crystal, case, functional, transition-state Bader charge of the reacting Ni atom [e]
hydroxylated α-cristobalite SiO2(101) with 4.9 single silanols per nm², "reaction O-Ni(acac)* + H2 → O-NiH* + Hacac (co-reactant's ligand exchange; following O-H* + Ni(acac)2 → O-Ni(acac)* + Hacac; the grafted Ni is bonded to one O and one OH of the surface), 1.63 nm² surface cell", r2SCAN+rVV10, 1.17